Calculated properties

Co1 Mg2 Sn1 (space group No. 194) by PET-OMat-S (machine-learned potential) → arithmetic mean of the Voigt and Reuss shear moduli 36.74 GPa, Young's modulus (Voigt–Reuss–Hill average) 94.18 GPa, elastic stiffness coefficient c11 136.3 GPa, elastic stiffness coefficient c12 74.36 GPa, elastic stiffness coefficient c13 36.86 GPa, elastic stiffness coefficient c33 99.58 GPa
Au3 Mg1 Ni3 Sc5 (space group No. 44) by PET-OMat-S (machine-learned potential) → arithmetic mean of the Voigt and Reuss shear moduli 31.11 GPa, Young's modulus (Voigt–Reuss–Hill average) 84.24 GPa, ν_VRH 0.354, longitudinal sound speed in the polycrystalline material 4.160 km s⁻¹, transverse elastic wave velocity in the polycrystal 1.978 km s⁻¹, elastic-constant Debye temperature TD 254.3 K